DFT results

Ga5Al2PAs6 in R3m by PET-OMAD-S+D3(BJ) (machine-learned potential) → Voigt–Reuss–Hill shear modulus 37.83 GPa, polycrystalline Young's modulus (Hill) 96.70 GPa, elastic stiffness constant C11 132.1 GPa, elastic stiffness constant C12 47.20 GPa, elastic stiffness constant C13 38.46 GPa, elastic stiffness constant C33 140.8 GPa
zirconium diselenide in R-3m, +1.5% (0001) biaxial strain, out-of-plane dimension fixed by HSEsol → calculated bandgap 1.1 eV [experiment: unstrained ZrSe2 (P-3m1): band gap = 1.2 eV]
NiZnGa in P4_2/mmc by TM → volume 14 Å³/atom
PtIn2 in Fm-3m, -2.4% biaxial strain in the (111) plane by BLYP → DOS within ~0.2 eV of EF 0.455 states/eV per atom, mean magnitude of the group velocity on the Fermi surface 9.409 10⁵ m/s, E_strained − E_unstrained 8.168 meV atom⁻¹, average in-plane stress (tensile positive) -2.314 GPa